Computed values

tetragonal Pb₂TiSnO₆ (No. 107) / HSE / ΔH_f -1.85 eV/atom
hexagonal mercuric oxide / optB86b-vdW / net spin moment 0.00 μB per atom
rhombohedral NbSbS₂ (No. 166), wavelength: 633, thickness: 10 / r2SCAN, from the optical spectrum / Drude plasma frequency 5.63 eV
orthorhombic Cu₂ZnGa (No. 59) / r²SCAN / V/N 12.8 Å³/atom
NaMg(HCO2)3 (P213) / r²SCAN / pressure coefficient of the mean refractive index 12.74 10⁻³ per GPa / maximum stress-optic coefficient 7.99 per TPa / maximum acousto-optical figure of merit n⁶p²/(ρv³) for longitudinal sound waves 2.98 10⁻¹⁵ s³/kg / largest Brillouin scattering figure of merit n⁷p²/ρv 97.4 10⁻⁹ m² s/kg
monoclinic Sn₃F₈ (tritin octafluoride) (No. 12) / r2SCAN with independent particles and HSE06's gap, at 589 nm / Δn at 589 nm (for hν < direct E_g) 0.048 / index of refraction at λ = 589 nm (if hν is below the direct bandgap) 1.70
ilmenite-type lithium metaarsenate / r²SCAN / ΔH_f -1.72 eV/atom
BaCu9P2 (I4/mmm) / r²SCAN / ΔH_f -0.25 eV/atom
orthorhombic Cs₃VO₄ (cesium orthovanadate) (No. 44) / r2SCAN+rVV10 / calculated bandgap energy 4.26 eV
tetragonal Rb₂HfI₆ (No. 128) / r2SCAN+rVV10 / V/N 41.6 Å³/atom
rhombohedral Ag₂ScInS₄ (No. 166) / r2SCAN+rVV10 / electron density-of-states effective mass 0.71 mₑ / electron effective mass in the lightest direction 0.26 mₑ / heaviest principal electron mass 0.52 mₑ / energy separation to the next conduction band at the CBM 0.93 eV / hole density-of-states effective mass 3.90 mₑ / effective hole mass m_h* along the direction of smallest mass 0.64 mₑ
tetragonal K₄CO₄ (No. 82) / r²SCAN / ΔH_f -1.48 eV/atom
triclinic MgIn₂Se₄ (magnesium indium selenide) (No. 2) / r2SCAN+rVV10 (remark: without LO-TO splitting) / highest phonon wavenumber at q = 0 (without LO–TO splitting) 319 1/cm
tetragonal AgGaGeS₄ (AGGS) (No. 82) / r²SCAN / density ρ 3.95 g/cm^3 / E_compound − E_competing phases 0 meV atom⁻¹ / E_coh 3.59 eV/atom [experiment: AgGaGeS4 (orthorhombic, Fdd2): density 3.9726 g/cm³ (X-ray density)]
AgGaAl6 (R-3m) / r²SCAN / net spin moment 0.00 μB per atom
orthorhombic HfGa₂ (No. 74) / r²SCAN / net spin moment 0.00 μB per atom
tetragonal MnCuAl₂ (No. 123) / r²SCAN / density ρ 5.37 g/cm^3 / E_compound − E_competing phases -2 meV atom⁻¹ / E_coh 3.86 eV/atom / DOS at the Fermi level 0.30 per eV per atom
PbO (P21/c) / r2SCAN+rVV10 / pressure coefficient of the mean refractive index 62.54 10⁻³ per GPa / maximum stress-optic coefficient 28.5 per TPa / maximum acousto-optical figure of merit n⁶p²/(ρv³) for longitudinal sound waves 243.16 10⁻¹⁵ s³/kg / largest Brillouin scattering figure of merit n⁷p²/ρv 1585.5 10⁻⁹ m² s/kg
rhombohedral SbIO₆ (No. 148) / r2SCAN+rVV10 / density ρ 6.26 g/cm^3 / E_compound − E_competing phases 27 meV atom⁻¹ / E_coh 3.43 eV/atom
monoclinic Li₅NpO₆ (No. 12) / r²SCAN / density ρ 5.38 g/cm^3 / E_compound − E_competing phases -12 meV atom⁻¹ / E_coh 4.90 eV/atom
cubic Ag₃TaTe₄ (No. 215) / HSE / calculated bandgap energy 1.98 eV
monoclinic Na₂CO₃ (sodium carbonate) (No. 9) / r²SCAN / static dielectric constant ε_0 6.5 [experiment: Na2CO3 (C2/m): static permittivity 8.4 (293 K, anhydrous)]
tetragonal LiMg₂Ga₂ (No. 127) / r²SCAN / net spin moment 0.00 μB per atom
Na2ZnS2 (Ibam) / r2SCAN+rVV10 / calculated Kane energy at the minimum direct band gap 5.72 eV